Computed values

r²SCAN+rVV10 shifted to the HSE06 gap gives Sr2ZnBi2 (Cmc2_1) a refractive index na at 589 nm of 4.39, a refractive index nb at 589 nm of 4.24 and an index of refraction along c at a wavelength of 589 nm of 4.29. r²SCAN+rVV10 predicts that Sr2Pt3AuBi4 (P-4m2) has an interband contribution to ε2 at 0.5 eV of 51, an interband contribution to ε2 at 0.75 eV of 47, an interband contribution to ε2 at 1 eV of 27, an interband contribution to ε2 at 1.25 eV of 24, an interband contribution to ε2 at 1.5 eV of 21 and an interband contribution to ε2 at 2 eV of 16. r²SCAN+rVV10 gives SbTeSe (C2/m) a L* (CIELAB colour) of 78, a colour parameter a* of -2, a CIELAB b* of -4 and a C* of 5. r²SCAN predicts that CaZn2Ga4 (C2/m) has an interband contribution to ε2 at 3 eV of 19 and an interband contribution to ε2 at 5 eV of 4.5. r²SCAN gives Cu2Au5Ga2 (C2/m) a modulus of rigidity of 21.0 GPa, a tensile modulus of 59.5 GPa, a Poisson ratio (ν) of 0.42, a ρ of 14.2 g/cm³, a hydrostatic bulk modulus of 122 GPa and a universal anisotropy of 5.4. r²SCAN+rVV10 gives Th(C2O4)2·2H2O (C2/c) an average electron effective mass of 13.00 m₀. r²SCAN+rVV10 predicts that GaSb (P4_2/mnm) has a DOS effective mass md* of the conduction band of 0.32 m₀, a Nc at room temperature of 4.5e+18 per cm³, an energy difference between the first and second conduction bands of 0.00 eV, a mh* of 0.38 m₀, a density of states effective mass of holes of 0.81 m₀ and a valence-band effective DOS at room temperature of 1.8e+19 per cm³. In experiments on GaSb (F-43m), the hole mass is 0.4 m_e (approximate). r²SCAN gives Y2RhSi3 (P6/mmm) an interband contribution to ε2 at 0.5 eV of 29, an interband contribution to ε2 at 0.75 eV of 19, an interband contribution to ε2 at 1 eV of 19, an interband contribution to ε2 at 1.25 eV of 19, an interband contribution to ε2 at 1.5 eV of 16 and an interband contribution to ε2 at 2 eV of 22. r²SCAN shifted to the HSE06 gap predicts that MgTiIrGa (F-43m) has an optical absorption coefficient for vertical transitions at a wavelength of 589 nm of 17 per μm and an ideal solar cell efficiency η (thickness L = 0.5 μm, direct absorption) of 24.4 %. r²SCAN predicts that ZrIr2In7 (I4/mmm) has a principal EFG component Vzz at the Zr site of -2.93 ×10²¹ V/m², a (Vxx − Vyy)/Vzz at the Zr site of 0.00, a magnitude of the Zr quadrupole coupling constant of 12.5 MHz and a highest NQR transition frequency for Zr of 3.74 MHz. r²SCAN gives LaMg3In2 (Immm) a bare conduction-electron plasma energy Ep of 2.26 eV, a lowest bare plasma energy over all polarisations of 2.10 eV, a lowest plasmon energy ħω_pl of 11.44 eV, a −ε1/ε2 at 633 nm of 0.16, an opaque-surface solar absorptance α_sol of 38 % and a visible transmittance T_vis at a film thickness of 10 nm of 17 %. r²SCAN predicts that NiCuGa4 (I4/mcm) has a N(EF) of 0.43 per eV per atom.